Computed values

Ni(CO)₃⁻ formation through loss of neutral C₂H₄ in DEA to gaseous Ni(C₂H₄)(CO)₃ by B2GP-PLYP-D3(BJ)//ωB97X-D3(BJ) (remark: not checked against measurements; spin-contaminated) => thermochemical threshold at 0 K 0.22 eV
bare Cu(100), MoOCl4 adsorbed, 1.01 nm² cell, gas at 10 Pa by transition-state theory on r²SCAN+rVV10 (remark: a structure isn't fully relaxed) => log10(equilibrium coverage) of the molecularly adsorbed species at 250 °C, as a fraction of sites and with reactions neglected 0.0
GaAs in F-43m, in compression along [110], other stresses relaxed by DFT-PBEsol (remark: not checked against measurements; in r2SCAN an instability sets in before the peak) => compressive σ_ideal (Cauchy stress, first peak) 20.6 GPa, engineering compressive strain at the ideal compressive strength 16 %
H_O (one H on an O site) in amorphous In-Ga-Zn oxide with In:Ga:Zn = 1:4:1, charge 0, with H bonded to Ga at 1.74 Å, Ga at 1.81 Å, and 2.44 Å from the nearest O by DFT-r2SCAN (remark: a learned potential made the glass) => net Bader charge of H -0.48 e